crystal	case	functional	remark	mean length of the O-Si bonds to the surface [Å]	mean Bader charge of a molecule's largest adsorbed fragment [e]	change in the cell's dipole moment from the uninhibited surface (positive if its positive end points outward) [e Å]
methyl-terminated amorphous SiO2 with residual OH (2.8 Si-CH3 and 1.4 OH per nm²), a model of SiOCH	inhibitor layer of phenol (bound by phenol → C6H5O* + H*, opening a bond of the surface), supercell area 1.45 nm², surface density 0.7 molecules per nm²	r²SCAN+rVV10	one patch of a glass that a learned potential made; the slab may have a lower form; this layer may not form	1.63	-0.83	0.33